At the r²SCAN level, Ta substituting for Zr in Zr2TiIn (P4/mmm) (1 in 16) shows a N(E) within ~0.4 eV of E_F of 1.047 states/eV per atom.
According to HISS, a neutral vacancy on the Co sublattice in Co₄IrTa (No. 216) (calculated in a cell of 24 atoms) (remark: doubtful: the run may have ended in a false, metastable or unconverged electronic or spin state) has a N(E) within ~0.4 eV of E_F of 0.214 states/eV per atom, a DOS spin polarization near E_F of -43.73 % and a total magnetic moment per cell of 30.86 μ_B.
At the GGA-PBEsol level, CuPtTaZn (No. 216) shows a N(E) within ~0.4 eV of E_F of 0.393 states/eV per atom.
At the PBEsol+U level, Mn7CdO12 (Im-3) shows a N(E) within ~0.4 eV of E_F of 0.145 states/eV per atom, a DOS spin polarization near E_F of 100 % and a largest single-site spin moment (m_max) of 3.977 μ_B.
At the r2SCAN+D3(BJ) level, a neutral vacancy on the Zr sublattice (next to 3 C and 3 N) in C₂N₂NbZr₃ (No. 187) (calculated in a cell of 32 atoms) shows a N(E) within ~0.4 eV of E_F of 0.281 states/eV per atom.
According to r2SCAN+SOC, CaPdAs2 (P21/m) has a N(E) within ~0.4 eV of E_F of 0.331 states/eV per atom.
At the rev-vdW-DF2 level, a neutral W antisite on the vanadium site (site 2 of 2) in S₈TaV₂W (No. 156) (calculated in a cell of 36 atoms) shows a N(E) within ~0.4 eV of E_F of 0.473 states/eV per atom, a DOS spin polarization near E_F of -7.48 %, a total magnetic moment per cell of 2.543 μ_B and a largest single-site spin moment (m_max) of 0.781 μ_B.
At the r²SCAN level, Mo substituting for W (site 4 of 5) in V2W5C2N5 (P3m1) (6.67% Mo) shows a N(E) within ~0.4 eV of E_F of 0.320 states/eV per atom.
According to GGA-PBEsol, Ba₂Ga₄PtZn₃ (No. 115) has a N(E) within ~0.4 eV of E_F of 0.506 states/eV per atom.
At the GGA-PBEsol level, a substitutional Mg impurity at the Nb site (site 2 of 2) in IrNb (No. 51) (1 in every 12 substituted) shows a N(E) within ~0.4 eV of E_F of 0.756 states/eV per atom.
At the HSE level, a neutral vacancy on the Ni sublattice in IrNi₃Si₄ (No. 146) (calculated in a cell of 32 atoms) shows a N(E) within ~0.4 eV of E_F of 0.205 states/eV per atom.
According to r²SCAN, Mo₆TiV (No. 123) has a N(E) within ~0.4 eV of E_F of 0.621 states/eV per atom.
At the r²SCAN level, a substitutional Sr impurity at the Ba site in BaGaPd (No. 194) (with 12.5% strontium) shows a N(E) within ~0.4 eV of E_F of 0.759 states/eV per atom.
According to r²SCAN, a substitutional vanadium impurity at the Cu site in orthorhombic Cu₂GeSe₃ (1 in every 10 substituted) has a N(E) within ~0.4 eV of E_F of 0.176 states/eV per atom, a DOS spin polarization near E_F of 12.57 %, a total magnetic moment per cell of 2.105 μ_B and a largest single-site spin moment (m_max) of 2.094 μ_B.
According to r²SCAN, a substitutional Y impurity at the Ti site in cubic CTi₂ (1 in every 32 substituted) has a N(E) within ~0.4 eV of E_F of 0.517 states/eV per atom.
At the HSE level, a neutral Pt antisite on the Al site in Al₃LaPt₂ (No. 191) (calculated in a cell of 36 atoms) shows a N(E) within ~0.4 eV of E_F of 0.438 states/eV per atom.